{"compound": "HfZrS2Se2", "system": "nanosheet, strained +3% along both in-plane axes", "method": "optB88-vdW", "remark": "doubtful", "electron affinity (EA) [eV]": 5.29}
{"compound": "Mo2SSe3", "system": "nanosheet, strained +0.75% along both in-plane axes", "method": "DFT (PBEsol)", "remark": "doubtful", "electron affinity (EA) [eV]": 4.16}
{"compound": "MoSe2", "system": "sheet", "method": "HSE06@PBE", "electron affinity (EA) [eV]": 3.47}
{"compound": "SnO", "system": "nanosheet", "method": "r2SCAN meta-GGA", "electron affinity (EA) [eV]": 2.36}
{"compound": "Bi2SbAsSe3Te3", "system": "sheet, -1% biaxial strain in its plane", "method": "DFT (PBEsol)", "remark": "doubtful", "electron affinity (EA) [eV]": 4.65}
{"compound": "WTe2", "system": "sheet", "method": "DFT (PBEsol)", "electron affinity (EA) [eV]": 3.53}
{"compound": "In3Al2GaSe6", "system": "nanosheet, strained +0.75% along both in-plane axes", "method": "PBEsol+D3(BJ)", "remark": "doubtful", "electron affinity (EA) [eV]": 4.23}
{"compound": "GeAsSe", "system": "nanosheet", "method": "DFT (PBE)", "electron affinity (EA) [eV]": 3.89}
{"compound": "BiSBr", "system": "nanosheet", "method": "r2SCAN meta-GGA", "electron affinity (EA) [eV]": 5.02}
{"compound": "YSbTe2Se", "system": "nanosheet", "method": "r2SCAN meta-GGA", "remark": "doubtful", "electron affinity (EA) [eV]": 4.86}
{"compound": "InTe", "system": "nanosheet, strained +0.5% along both in-plane axes", "method": "DFT (PBEsol)", "electron affinity (EA) [eV]": 3.89}
{"compound": "Zr2SSe3", "system": "sheet", "method": "DFT (PBE)", "electron affinity (EA) [eV]": 5.52}
{"compound": "MoSSe", "system": "nanosheet, -0.75% in-plane uniaxial strain perpendicular to the shortest lattice vector", "method": "DFT (PBE)", "remark": "doubtful", "electron affinity (EA) [eV]": 4.40}
{"compound": "BN", "system": "nanosheet", "method": "DFT-LDA", "electron affinity (EA) [eV]": 1.45}
{"compound": "CrOBr", "system": "sheet, on the lattice of CrOCl", "method": "HSE06 hybrid DFT", "electron affinity (EA) [eV]": 3.84}
{"compound": "Hf6S10TeSe", "system": "nanosheet, strained +3% along both in-plane axes", "method": "DFT (PBE)", "electron affinity (EA) [eV]": 4.91}